Crystal & Space group & System & Theory & Remark & Result \\
\hline
the reaction CH2CHCH2* + O* → CH2CCH2* + OH* on Ir(111) & - & - & rev-vdW-DF2 & - & breaking C-H bond distance at the TS 1.42 Å; TS H···O distance (bond formation) 1.39 Å; ν‡ (magnitude of the imaginary frequency, fixed slab) 1616 cm-1; net charge on the adsorbate at the saddle point (Bader partitioning) -0.78 e; zero-point energy correction to the forward activation energy -0.16 eV \\
amorphous 2:1:1 indium-gallium-zinc oxide & - & O atom (neighbours Ga at 2.03 Å (which has 5 O), In at 2.03 Å (4 O), In at 2.14 Å (5 O), In at 2.39 Å (7 O); 2.75 Å from the defect) at an O vacancy (charge +2; the missing O was bonded to 3 In and 1 Zn; nearest metals In at 2.4 Å, Zn at 2.5 Å, In at 2.6 Å, In at 2.6 Å and In at 3.4 Å), 1 eV broadening, energy scale calibrated to ZnO's measured peak & LAK with a full core hole on r2SCAN geometries & not checked against measurements; a learned potential made the glass & O K-edge XAS peak cross-section (1st of 3 peaks) 0.66 Mb; oxygen K-edge photoabsorption cross section at peak 2 of 3 0.73 Mb; absolute height of the 3rd of 3 oxygen K-edge absorption peaks 0.76 Mb \\
self-localized holes in the peroxide configuration (q = +2) in an amorphous In-Ga-O network with 1 In to every 1 Ga & - & on atoms within a few Å of an O site at the top of the valence band, originally bonded to Ga at 1.82 Å, Ga at 1.88 Å, In at 2.26 Å & r2SCAN meta-GGA & a learned potential made the glass; not checked against measurements, and a related check on crystals missed; a single hole may be bound too weakly; one site in one model & correlation energy U -0.13 eV \\
an O vacancy in amorphous In-Ga-Zn oxide (In:Ga:Zn = 10:1:1) & - & Fermi level at the conduction band minimum, against ½O2 & HSE06 (relaxed in HSE06) & a learned potential made the glass; not checked against measurements; some of its traps are shallow in r2SCAN, and may ionise in a larger cell & standard deviation of the formation energy over sites, charge state 0 0.44 eV \\
AgYSb2 & No. 129 & r2SCAN structure & r2SCAN + SOC + Boltzmann transport with a constant mean free path & the same calculation in r2SCAN missed its lab check; a component's sign depends on the scattering that is assumed; may not be converged; so anisotropic that a polycrystal's value can lie far from the mean & ordinary RH (B ∥ a, B → 0, 295 K) -18.5 ×10⁻¹⁰ m³/C; low-field ordinary Hall coeff. (295 K, B ∥ c, n-type negative) -0.218 ×10⁻¹⁰ m³/C; orientationally averaged weak-field ordinary Hall coefficient at 295 K -12.4 ×10⁻¹⁰ m³/C \\
Cu & Fm-3m & in tension along [210], other stresses relaxed & r2SCAN meta-GGA & - & interatomic distance for the most elongated Cu–Cu neighbor pair under 0% tensile strain 2.527 Å; interatomic distance for the most elongated Cu–Cu neighbor pair under 1% tensile strain 2.545 Å; interatomic distance for the most elongated Cu–Cu neighbor pair under 2.5% tensile strain 2.575 Å; interatomic distance for the most elongated Cu–Cu neighbor pair under 5% tensile strain 2.634 Å; interatomic distance for the most elongated Cu–Cu neighbor pair under 6.2% tensile strain 2.667 Å; interatomic distance for the most elongated Cu–Cu neighbor pair under 7.5% tensile strain 2.703 Å \\
gaseous RhH(CH2CHCH2)(SiHCl2)(CO) & - & - & ωB97X-D3(BJ) & - & electric dipole magnitude 4.10 D \\
gas-phase dissociative ionization e⁻ + HfF4(NHMe2) → HfF4 + HNMe2⁺ + 2 e⁻ & - & - & PBE0-D3(BJ)//ωB97X-D3(BJ) & not checked against measurements & thermodynamic threshold energy at 0 K 9.18 eV \\
zinc-blende GeSi & F-43m & C on Ge's site, ordered model, neutral, 1e20 defects/cm³ & HSE06 (partly with r2SCAN force constants) + T-matrix and Boltzmann transport & the same calculation in r2SCAN missed its lab check; the real, disordered material conducts heat much less well & lattice thermal conductivity κL at room temperature in the mass-only approximation for defect scattering 87.6 W/(m K); lattice thermal conductivity at room temperature with defect scattering from force-constant changes only 92.5 W/(m K) \\
decomposition of adsorbed CH3C(C)CH to adsorbed CH3CC and adsorbed CH on the Ru(10-11) surface & - & - & harmonic transition-state theory on r2SCAN+rVV10//rev-vdW-DF2 & the same calculation in rev-vdW-DF2 missed its lab check on barriers & lg(k_fwd/s⁻¹) at 200 °C 6.6; lg(k_fwd/s⁻¹) at 300 °C 7.7; lg(k_fwd/s⁻¹) at 400 °C 8.5; log10 of the backward rate constant in site⁻¹ s⁻¹ at 300 °C and unit coverages 0.7 \\
H-terminated Ge(110) (apart from the reaction site) & - & band of the rock of GeH3 bonded to Ge (2 modes per cell) at the reacting site before the step GeH3* → GeH* + H2(g) (at two bonded surface atoms (Ge-GeH3 and Ge-H)), 1.4 nm² cell & rev-vdW-DF2 & not checked against measurements & out-of-plane IR intensity per cell 1.3 km/mol \\
C & Fd-3m & N on C's site next to Si on C's site, in its lowest form at each charge & r2SCAN meta-GGA & - & P_min (q = 0), lowest principal value of the elastic dipole tensor Pij (P > 0 for expansion) 19.5 eV; intermediate eigenvalue of the elastic dipole tensor in charge state 0 (positive for lattice expansion) 22.8 eV; largest principal value of the elastic dipole tensor in charge state 0 (positive for lattice expansion) 45.2 eV \\
SiH3SiHSiH3 adsorbed at the Si-terminated (011) face of MnP-structured RhSi, with axes b < a < c & - & - & optB88-vdW//rev-vdW-DF2 & the same calculation in rev-vdW-DF2 missed its lab check; an adsorbate has partly split & formation energy relative to SiH4(g) and H2(g) -1.55 eV \\
isolated neutral Ar–V atom pair & - & lowest electronic state found, head-on collision, by centre-of-mass energy & scalar-relativistic MP2 & not checked against measurements & r_min at 1000 eV 0.4759 Å; r_min at 3000 eV 0.3141 Å \\
aqueous reaction H2O + Si(OH)2(NHSiH3)(OP(O)(OH)2) → SiH3(NH2) + Si(OH)3(OP(O)(OH)2) & - & undissociated molecules at 1 mol/L in pure water, no explicit solvent & ωB97M-V/C-PCM//B3LYP-D4 & checked against only a few measurements & ΔG at 25 °C -39.6 kJ/mol \\
sinoite (disilicon dinitride oxide) & - & nitrogen vacancy complexed with a fluorine-for-oxygen substitution, charge -2, atom: Si with 1 F at 1.71 Å, 2 N at 1.89 to 1.91 Å and 2 Si at 2.48 to 2.51 Å, 1.1 Å from the defect & PBEsol ΔSCF on r2SCAN geometries & such values missed their lab check; the frozen core may make Si's shifts 10 to 20% too large & Si 2p core-level binding energy shift from the defect-free crystal -2.67 eV \\
Ru(0001) (bare) versus SiOCH, represented by methylated amorphous SiO2 with 2.8 Si–CH3 and 1.4 OH per nm² & - & initial uptake of (2,4-dimethylpentadienyl)(ethylcyclopentadienyl)ruthenium after the inhibitor acetylacetone (enol) (100 Pa; a layer with a one-molecule gap in each cell wherever it stays), precursor at 10 Pa & transition-state theory on optB88-vdW//r2SCAN+rVV10 (no better than guessing on published processes) & r2SCAN+rVV10 missed its lab check on sticking probabilities; first steps on ideal surfaces, not a film's selectivity; one patch of a glass that a learned potential made; the limits are for a further step that takes 1 s or no time; the slab may have a lower form; this approach missed its lab check on selectivity; uptake on Ru(0001) may be too high; uptake on SiOCH may be too low & lower limit of log10 of the uptake-rate ratio Ru(0001)/SiOCH at 150 °C 7.4; upper bound for the uptake rate on Ru(0001) relative to that on SiOCH, as log10, at 150 °C 8.9 \\
bare NiO(100) & - & reaction Ni(acac)2* + 2 H* (on O) → Ni vacancy holding 2 H + Ni(acac)2(g) at a top Ni atom (originally bonded to 5 O), 1.38 nm² cell & rev-vdW-DF2//r2SCAN+rVV10 & not checked against measurements; another spin state is close in energy; crowded by its periodic images & desorption energy of the volatile etch product 1.48 eV \\
N(CH3)3* → CH3N(CH2)CH3* + H* on Al/Co-terminated CoAl(110) & - & - & optB88-vdW//rev-vdW-DF2 & the same calculation in rev-vdW-DF2 missed its lab check & ETS − EIS, with the adsorbed reactant as initial state 0.69 eV; transition-state energy referenced to the vapor-phase reactant -0.33 eV \\
isolated neutral H–Rb atom pair & - & lowest electronic state found, classical scattering by the repulsive part of the potential, by centre-of-mass energy & scalar-relativistic CCSD(T) & not checked against measurements; less sure, as one determinant describes the pair poorly & diffusion cross section at 100 eV 1.08 Å²; diffusion cross section at 300 eV 0.457 Å²; diffusion cross section at 1000 eV 0.151 Å²; diffusion cross section at 3000 eV 0.0479 Å² \\
the gas-phase dissociative electron attachment e⁻ + SiClBrI → SiClI + Br⁻ & - & - & ωB97M-V//ωB97X-D3(BJ) & not checked against measurements & thermodynamic threshold energy at 0 K -1.19 eV \\
gaseous (CF3)2CCH & - & - & ωB97M-V//ωB97X-D3(BJ) & not checked against measurements & EA_ad 2.44 eV \\
gas-phase reaction Al(vinyl)Cl2 → AlHCl2 + C2H2 & - & - & CCSD(T)//PBE0-D3(BJ) & not checked against measurements & ΔH_rxn at 298 K 181.6 kJ/mol \\
Si substituting for Ru at the coincidence interface of RuAl(110) with Si-terminated 3C-SiC(111) & - & one solute atom per 1.64 nm², matched at 13:20 surface cells, rotated by 16.1°, SiC strained by 0.8% and -1.3% & DFT (PBEsol) & the same calculation in r2SCAN missed its lab check; an idealized interface, with no sites tried inside the SiC & Rice-Wang strengthening energy per solute atom (positive = strengthening, negative = embrittling), solute remaining on the RuAl surface -0.84 eV \\
Nb5Pd4P4 & I4/m & r2SCAN structure & r2SCAN + Boltzmann transport with a constant relaxation time & this method missed its lab check on Hall coefficients for a constant mean free path & ordinary RH (B ∥ a, B → 0, 295 K) 0.814 ×10⁻¹⁰ m³/C; low-field ordinary Hall coeff. (295 K, B ∥ c, n-type negative) 9.97 ×10⁻¹⁰ m³/C; orientationally averaged weak-field ordinary Hall coefficient at 295 K 3.87 ×10⁻¹⁰ m³/C \\
amorphous 3:1:2 indium-gallium-zinc oxide & - & O atom (bonded to 3 In and 1 Ga at 1.88 to 2.28 Å), defect-free, quenched sample 4 & r2SCAN with semicore states & such values missed their lab check; a learned potential made the glass & NQCC C_Q for ¹⁷O 3.56 MHz \\
thermal ALD, film: Al3Ta, starting surface: Al3Ta(110), Al-terminated, pulse sequence: Ta(CH3O)5, Al(CH3)3, H2 & - & doses: 10 Pa for 2 s then 100 Pa for 10 s then 100 Pa for 10 s, with 5 s purges & a mean-field microkinetic model on RPBE//rev-vdW-DF2 (worse than guessing on published processes) & this model missed its lab check; the model has no sink for the precursor's carbon, so any that stays limits growth; saturation is unsure, as dense layers rebuild the surface; the cycles deposit an excess of the co-reactant's metal, with solid Al2O3 favoured; the co-reactant alone keeps depositing its own metal & net Al deposition per ALD cycle at 400 °C 9.9 atoms/nm²; net Ta deposition per ALD cycle at 400 °C 0.029 atoms/nm² \\
AuAl2 & Fm-3m & N trapped at a vacancy of Au, N next to 4 Al & r2SCAN meta-GGA & rough, from a coarse k-mesh & trace of the relaxation volume tensor -8.5 Å³ \\
Ba-substituted Ruddlesden-Popper Sr3Ti2O7 (4 Ba on Sr sites per 2 f.u.) & - & lowest arrangement found, stress-free, space group Fmm2 & r2SCAN+rVV10 & not checked against measurements & oxygen character of the valence-band-edge states 0.97; Ti weight at the conduction band minimum (CBM) 0.93; O weight at the conduction band minimum (CBM) 0.05 \\
adlayer of Cp on Si-terminated hexagonal MoSi2(10-11) & - & 1.07 nm² cell & r2SCAN+rVV10//rev-vdW-DF2 & not checked against measurements & average formation energy per adsorbate with respect to CH4 and H2 gases, 0.9 adsorbates/nm² 6.03 eV; average formation energy per adsorbate with respect to CH4 and H2 gases, 1.9 adsorbates/nm² 6.19 eV; average formation energy per adsorbate with respect to CH4 and H2 gases, 2.8 adsorbates/nm² 6.26 eV; average formation energy per adsorbate with respect to CH4 and H2 gases, 3.7 adsorbates/nm² 6.34 eV; average formation energy per adsorbate with respect to CH4 and H2 gases, 5.6 adsorbates/nm² 6.96 eV \\
rutile TiO2 with 1 Zr for Ti in 8 formula units & - & (001) film at -2% biaxial strain, space group C2/m, the ideal rutile cell's axes a ≤ b, single domain at 0 K and fixed strain & r2SCAN+rVV10 with PBEsol's Born charges and ε∞ & this method missed its lab check; functionals disagree on whether it's polar; undoped rutile TiO2 comes out much too soft & cross-plane relative permittivity εr from the D–E chord between ±1 MV/cm 227; P_ind normal to the film (E = 1 MV/cm) 19.97 μC cm⁻²; energy-storage density W at 1 MV/cm normal to the film 8.61 J/cm³ \\
bare Pt(111) & - & one impact of a neutral 14.3 eV Xe atom, incident at 45° from the normal, on a line that passes 1.40 Å from Pt at the top and 1.12 Å from Pt at the top, slab at 0 K, at the moment of the greatest force on the projectile & PBEsol on r2SCAN geometries & not checked against measurements; one trajectory, not a mean & potential energy U, with U = 0 for the slab at rest and the projectile infinitely far away 4.64 eV \\